First-principles data

## xifengite (Fe5Si3)
HISS results
electronic density of states near the Fermi level (within about 0.4 eV): 0.191 states/eV per atom
spin polarization around the Fermi energy: -9.72 %
maximum spin magnetic moment on a single atom: 2.623 μ_B
expt.: ordered moment 1.05 μB (Mn5Si3 type, for Fe, one of two inequivalent Fe sites)

## Ca2Mg3ZnIn (P-1)
OFR2 results
electronic density of states near the Fermi level (within about 0.4 eV): 0.520 states/eV per atom

## Nb3B4 (No. 12), Zr atom occupying a Nb lattice site (Zr_Nb) (7-fold site), 1/15 substitution
DFT-PBEsol results
electronic density of states near the Fermi level (within about 0.4 eV): 0.285 states/eV per atom

## HfSnPt2Se8 (No. 12), neutral Hf on the Pt site (Hf_Pt), simulation box of 24 atoms
r2SCAN+rVV10 results
electronic density of states near the Fermi level (within about 0.4 eV): 0.177 states/eV per atom

## La2Ni3IrSn4 (No. 115)
rev-vdW-DF2 results
electronic density of states near the Fermi level (within about 0.4 eV): 0.656 states/eV per atom

## Ta4PdIr11 (No. 40), long dopant–dopant distance
HSE12s results
electronic density of states near the Fermi level (within about 0.4 eV): 0.276 states/eV per atom

## Mg2ZrIr3 (No. 10)
DFT (LDA) results
electronic density of states near the Fermi level (within about 0.4 eV): 0.318 states/eV per atom

## Sr6PdZn (No. 163), Co atom occupying a Pd lattice site (Co_Pd), 1/4 substitution
HISS results
electronic density of states near the Fermi level (within about 0.4 eV): 0.744 states/eV per atom

## MgYAuCu (No. 216), Pd atom occupying an Au lattice site (Pd_Au), 1/8 substitution
DFT-PBEsol results
electronic density of states near the Fermi level (within about 0.4 eV): 0.595 states/eV per atom

## In3Se4 (No. 166), Ta atom occupying an In lattice site (Ta_In) (6-fold site), 16.7% Ta doping
optB86b-vdW results
electronic density of states near the Fermi level (within about 0.4 eV): 0.431 states/eV per atom

## Ba4PdRh7Cd4 (No. 8)
hybrid DFT (HSE06) results
electronic density of states near the Fermi level (within about 0.4 eV): 0.460 states/eV per atom

## Pt2Si3 (No. 194)
DFT (r2SCAN) results
electronic density of states near the Fermi level (within about 0.4 eV): 0.234 states/eV per atom

## anti-Th3P4-type Yb4As3, Sr atom occupying an Yb lattice site (Sr_Yb), 1/16 substitution
TASK results
electronic density of states near the Fermi level (within about 0.4 eV): 0.590 states/eV per atom

## NbW3Se5Te3 (P1)
hybrid DFT (HSE06) results
electronic density of states near the Fermi level (within about 0.4 eV): 0.318 states/eV per atom

## Pd6Ag2Cu3 (No. 166), Pt atom occupying a Pd lattice site (Pt_Pd) (next to 6 Cu and 6 Pd), 5.56% Pt doping
DFT (r2SCAN) results
electronic density of states near the Fermi level (within about 0.4 eV): 0.693 states/eV per atom

## Ge6Si5C3 (No. 8), neutral C on the Ge site (C_Ge) (site 3 of 6), simulation box of 28 atoms
DFT (r2SCAN) results
electronic density of states near the Fermi level (within about 0.4 eV): 0.050 states/eV per atom